Simulation summary

compound  space group  case  functional  remark  result
IrSn2  Fm-3m, #225  -  MS-B86bl  -  DOS within ~0.4 eV of EF 0.433 states/eV per atom
Pt5AlSn  P4/mmm  neutral Al-on-Sn antisite, 28-atom cell, from the pure elements  HSE06 hybrid DFT  doubtful: it includes the strain energy of another functional's geometry  E_f -0.89 eV
MgSc4Al5 (101) surface  P4/mmm, #123  thickness t = 9.3 Å  HSE06 hybrid DFT  -  DOS within ~0.2 eV of EF 0.532 states/eV per atom
ZrSe  P4/nmm, #129  -  HSE06 hybrid DFT  -  DOS within ~0.4 eV of EF 0.397 states/eV per atom
Sc2Pt5Ge  Pbam, #55  Hf-on-Sc substitution (Hf(Sc)), 1-in-8 replacement  HSE06 hybrid DFT  doubtful: the cells may differ in a second way, such as a distortion that only some of them made, so their differences needn't come from the stated change  DOS within ~0.4 eV of EF 0.431 states/eV per atom
NiAsO4 (100) surface  I4_1md, #109  thickness t = 9.3 Å  MACE-MPA-0 (machine-learned potential)  -  surface formation energy 0.60 J/m²
ScVCr2O6  R3, #146  -  r2SCAN+rVV10  -  maximum spin magnetic moment on a single atom 2.538 Bohr magnetons
MnCo3Al2 (101) surface  P4/mmm, #123  thickness t = 5.4 Å  DFT (PBEsol)  -  avg. NN distance rNN 2.388 Å; film thickness (nucleus to nucleus) 4.311 Å; smallest interatomic separation 2.379 Å
W4Ir5Zn  P4/mmm, #123  neutral C at an interstitial site (C(i)), 40-atom host supercell  r2SCAN+SOC  -  DOS within ~0.4 eV of EF 0.445 states/eV per atom
Cs3AgF4  Immm, #71  -  HSE06 hybrid DFT  -  lattice parameter a 4.118 Å; b 6.989 Å; lattice parameter c 14.00 Å; ρ 4.802 g/cm³; avg. NN distance rNN 2.607 Å; smallest interatomic separation 2.347 Å
In4Sn5  I4/mmm, #139  neutral Sn vacancy (V(Sn)) (next to 8 In and 4 Sn), 27-atom cell, In-rich growth conditions  r2SCAN+rVV10  -  E_f 0.31 eV
Ca2VN3  Cmc2_1, #36  Mo-on-vanadium substitution (Mo(V)), 1-in-6 replacement  r2SCAN meta-GGA  -  substitution energy 1.89 eV
Pb8SSe7  Pmmm  neutral S-on-Se antisite (site 2 of 4), 32-atom cell  HSE06 hybrid DFT  -  theoretical widest gap in the density of states around EF 0.792 eV; theoretical highest occupied to lowest unoccupied eigenvalue gap 0.792 eV
Pd8InGa2  Immm, #71  Au-on-Pd substitution (Au(Pd)) (next to 2 Ga, 2 In and 7 Pd), 1-in-24 replacement  r2SCAN meta-GGA  -  substitution energy 0.12 eV
Li2PbGeSe4  I-42m, #121  neutral Pb antisite on the Se site (Pb(Se)), 32-atom simulation cell, with respect to the elemental phases  r2SCAN meta-GGA  doubtful: it includes the strain energy of another functional's geometry  E_f 2.72 eV
Au3CuSn4  P-3m1, #164  neutral Au vacancy (V(Au)) (site 3 of 4), 48-atom simulation cell, with respect to the elemental phases  DFT (PBEsol)  -  E_f 0.82 eV